Simulation summary

| formula | method | distance to the nearest Ir atom (at the easiest hop's saddle) [Å] | height above the clean surface's outermost atom (at the easiest hop's saddle) [Å] | Bader charge (at the easiest hop's saddle) [e] | magnitude of its Hirshfeld spin moment (at the easiest hop's saddle) [μB] |
|---|---|---|---|---|---|
| lone Ti adatom on 1.5% biaxially compressed Ir(111) | r2SCAN+rVV10 | 2.29 | 1.87 | 1.33 | 0.00 |